Formula	Space group	Theory	Result
CrNaCs2O4	P2_1	r2SCAN+U	electrons per atom (filled shells, Cs 5p) 5.9; band centre from the valence band top (filled shells, Cs 5p) -9.13 eV; electrons per atom (filled shells, Cr 3d) 4.0; band centre from the valence band top (filled shells, Cr 3d) -4.94 eV; electrons per atom (filled shells, O 2p) 5.0; band centre from the valence band top (filled shells, O 2p) -3.86 eV
NiLuO3 perovskite	P2_1/c	r2SCAN+U	electrons per atom (filled shells, Lu 5d) 1.2; band centre from the valence band top (filled shells, Lu 5d) -3.62 eV; electrons per atom (filled shells, Lu 4f) 14; band centre from the valence band top (filled shells, Lu 4f) -2.34 eV; electrons per atom (filled shells, Ni 3d) 8.1; band centre from the valence band top (filled shells, Ni 3d) -3.66 eV
La6IrGe2	P-62m	r2SCAN meta-GGA	electrons per atom (filled shells, Ge 4s) 1.4; band centre from the Fermi level (filled shells, Ge 4s) -8.05 eV; electrons per atom (filled shells, Ge 4p) 2.9; band centre from the Fermi level (filled shells, Ge 4p) -1.90 eV
ScAuBaTe2Se	Cmcm	r2SCAN+rVV10	electrons per atom (filled shells, Ba 5p) 6.0; band centre from the valence band top (filled shells, Ba 5p) -13.73 eV; electrons per atom (filled shells, Au 5d) 9.7; band centre from the valence band top (filled shells, Au 5d) -4.34 eV; electrons per atom (filled shells, Sc 3d) 1.7; band centre from the valence band top (filled shells, Sc 3d) -2.70 eV
Ni2Mg2Ca5	Cmce	r2SCAN meta-GGA	electrons per atom (filled shells, Ni 3d) 9.1; band centre from the Fermi level (filled shells, Ni 3d) -1.47 eV
SnIn4CaS8	R3m	r2SCAN+rVV10	electrons per atom (filled shells, S 3p) 4.7; band centre from the Fermi level (filled shells, S 3p) -3.59 eV
Au4PdMg5	P4/mmm	r2SCAN meta-GGA	electrons per atom (filled shells, Pd 4d) 9.7; band centre from the Fermi level (filled shells, Pd 4d) -3.10 eV; electrons per atom (filled shells, Au 5d) 9.8; band centre from the Fermi level (filled shells, Au 5d) -5.09 eV
GaLa4N2	Cmcm	r2SCAN meta-GGA	electrons per atom (filled shells, La 5d) 1.8; band centre from the Fermi level (filled shells, La 5d) -1.86 eV; electrons per atom (filled shells, La 4f) 0.2; band centre from the Fermi level (filled shells, La 4f) -1.88 eV; electrons per atom (filled shells, Ga 4s) 1.2; band centre from the Fermi level (filled shells, Ga 4s) -5.69 eV
Co6Mn6Hf	Immm	r2SCAN meta-GGA	electrons per atom (filled shells, Hf 5d) 3.2; band centre from the Fermi level (filled shells, Hf 5d) -2.36 eV; electrons per atom (filled shells, Mn 3d) 5.7; band centre from the Fermi level (filled shells, Mn 3d) -2.30 eV; electrons per atom (filled shells, Co 3d) 7.8; band centre from the Fermi level (filled shells, Co 3d) -2.59 eV
AgNa2CsCl4	Cmcm	r2SCAN+rVV10	electrons per atom (filled shells, Cs 5p) 6.0; band centre from the valence band top (filled shells, Cs 5p) -6.83 eV; electrons per atom (filled shells, Ag 4d) 9.9; band centre from the valence band top (filled shells, Ag 4d) -1.75 eV; electrons per atom (filled shells, Cl 3p) 5.7; band centre from the valence band top (filled shells, Cl 3p) -1.84 eV
DyK3Si2O7	P6_3/mcm	r2SCAN meta-GGA	electrons per atom (filled shells, K 3p) 6.0; band centre from the valence band top (filled shells, K 3p) -12.02 eV; electrons per atom (filled shells, Dy 5d) 1.3; band centre from the valence band top (filled shells, Dy 5d) -2.72 eV; electrons per atom (filled shells, Si 3p) 0.9; band centre from the valence band top (filled shells, Si 3p) -3.68 eV
Sr6Ge2NS	P2_1/c	r2SCAN+rVV10	electrons per atom (filled shells, Ge 4s) 1.7; band centre from the Fermi level (filled shells, Ge 4s) -6.99 eV; electrons per atom (filled shells, Ge 4p) 4.1; band centre from the Fermi level (filled shells, Ge 4p) -0.58 eV; electrons per atom (filled shells, N 2p) 4.9; band centre from the Fermi level (filled shells, N 2p) -1.23 eV
Ti5Se4	I4/m	r2SCAN meta-GGA	electrons per atom (filled shells, Ti 3d) 3.0; band centre from the Fermi level (filled shells, Ti 3d) -1.81 eV; electrons per atom (filled shells, Se 4p) 4.6; band centre from the Fermi level (filled shells, Se 4p) -4.69 eV
Ca3ZrRh4	P4/mmm	r2SCAN meta-GGA	electrons per atom (filled shells, Zr 4d) 2.9; band centre from the Fermi level (filled shells, Zr 4d) -2.86 eV; electrons per atom (filled shells, Rh 4d) 8.7; band centre from the Fermi level (filled shells, Rh 4d) -1.92 eV
InPt3Pd3	P6_3/m	r2SCAN meta-GGA	electrons per atom (filled shells, In 5p) 2.1; band centre from the Fermi level (filled shells, In 5p) -4.24 eV
ZnFe4Y	F-43m	r2SCAN meta-GGA	electrons per atom (filled shells, Y 4d) 2.7; band centre from the Fermi level (filled shells, Y 4d) -2.36 eV; electrons per atom (filled shells, Fe 3d) 6.8; band centre from the Fermi level (filled shells, Fe 3d) -2.38 eV; electrons per atom (filled shells, Zn 3d) 9.9; band centre from the Fermi level (filled shells, Zn 3d) -7.20 eV